| Formula | Symmetry | System | Theory | Result |
|---|---|---|---|---|
| Cu6ZnGe | P-6m2 | [0001] axis strained uniaxially by -1% | PBEsol | a-axis length 5.162 Å; unit-cell edge length c 4.140 Å; mass density 9.026 g/cm3; mean NN distance 2.547 Å; shortest center-to-vertex distance in the Ge coordination polyhedron 2.560 Å; longest Ge–neighbour distance in the first coordination sphere 2.581 Å |
| YScSi2O7 | C2 | -1% biaxial strain in the (001) plane | PBE | a-axis length 6.683 Å; unit-cell parameter b 8.688 Å; unit-cell edge length c 4.779 Å; mass density 3.690 g/cm3; mean NN distance 1.737 Å; shortest center-to-vertex distance in the Si coordination polyhedron 1.636 Å |